Computed values

DFT-r2SCAN run on BaCaBiF [P4/nmm] finished: calculated Eg^dir = 1.455 eV
DD-PBE0 run on LiYSeTe [P3m1] finished: calculated Eg^dir = 3.416 eV
HSE12s run on CsRb2P [Fm-3m] finished: calculated Eg^dir = 1.683 eV, orientationally averaged effective hole mass (harmonic average) = 0.939 m₀, G_Hill = 6.71 GPa, Hill-averaged Young's modulus = 17.60 GPa, elastic stiffness coefficient c11 = 20.58 GPa, elastic stiffness coefficient c12 = 13.15 GPa
vdW-DF3-opt2 run on K2CdSnO4 [I-4] finished: calculated Eg^dir = 1.595 eV
PBE0 run on Cd2Sn2As2BiSb [C2] finished: calculated Eg^dir = 0.574 eV
DFT-HSE06 run on Pb3CdS2Se2 [R3m], shear strain of +1.2% between the [11-20] and [1-100] directions finished: calculated Eg^dir = 1.008 eV, energy relative to the unstrained structure = 0.213 meV/atom, tangential stress = 0.216 GPa
DFT-HSE06 run on CdAgCl3 [P-31m] finished: calculated Eg^dir = 3.743 eV
DFT-HSE06 run on MgAl2SeS2Te [P1] finished: calculated Eg^dir = 3.310 eV